DFT results

NaBaAsO4 (space group P3m1) was studied in r2SCAN, where its magnetic moment equals 0.00 μB/atom.